Calculated properties

According to DFT-r2SCAN, Si6 Ta1 W2 in C222, no. 21 has a mean E_vac for a set of vacancies of 1.22 eV.

At the DFT-r2SCAN level, Mg1 N3 Zr2 in C2/m, no. 12 shows a shear modulus G of 154 GPa and a Young's modulus (Y) of 375 GPa.

According to DFT-r2SCAN, the (131) facet of Ga1 S6 Y3 in Cmc2_1, no. 36 has an E_surf of 0.69 J m-2.

At the r²SCAN+rVV10 level, Fe1 Sb1 Te1 in P2_1/c, no. 14 shows a bulk modulus B0 of 110 GPa.

According to DFT-r2SCAN, Ge15 O48 Re1 Sn8 in P1, no. 1 has a shear modulus G of 47 GPa and a Young's modulus (Y) of 117 GPa.

At the DFT-HSE06 level, O5 Sr1 Zr2 in Pnma, no. 62 shows a computed direct band gap of 5.75 eV, a theoretical density of 4.88 g/cm^3 and a formation energy ΔEcp relative to the most competing phases of 81 meV atom⁻¹.

According to DFT-r2SCAN, the (010) facet of La5 Te3 in Pnma, no. 62 has an E_surf of 0.60 J m-2.

According to DFT-r2SCAN, Al1 Cu1 Mg14 O16 in Pmmm, no. 47 has a lowest E_f (antisite pair) of -0.27 eV.